Simulation summary

PBE run on MgZnAl4O8 (space group Cm), +0.75% biaxial strain parallel to (001) finished: electron effective mass m* = 0.34 m_0
PBE run on corundum-type Rh2O3, +1.5% equibiaxial strain in (10-10), other strain components zero (remark: doubtful) finished: electron effective mass m* = 2.40 m_0
PBEsol run on MgGeO3 (space group C2/m), +3% biaxial strain parallel to (001) finished: electron effective mass m* = 0.30 m_0
r2SCAN run on GaAlAsSb (space group R3m) (remark: doubtful) finished: electron effective mass m* = 0.22 m_0
LDA run on YLuO3 (space group P2_1/m) finished: electron effective mass m* = 0.84 m_0
LDA run on Ba3HfTi2O9 (space group P4/mmm), at 3 GPa finished: electron effective mass m* = 0.61 m_0
PBEsol run on LiBiZr2Se6 (space group Pmm2) (remark: doubtful) finished: electron effective mass m* = 0.52 m_0
PBE run on HgGa2Te4 (space group I-4) finished: electron effective mass m* = 0.08 m_0
PBE run on LaSc2FeO6 (space group R3) (remark: doubtful) finished: electron effective mass m* = 5.44 m_0
PBE run on Mg7SeTe6 (space group R-3m) finished: electron effective mass m* = 0.22 m_0
mBJ run on AlBP2 (space group Pm), +1% [001] uniaxial strain, lateral dimensions fixed finished: electron effective mass m* = 0.44 m_0
RPBE run on ordered Sc0.5In0.5N (space group C2/m), -2.25% biaxial strain parallel to (001) finished: electron effective mass m* = 0.42 m_0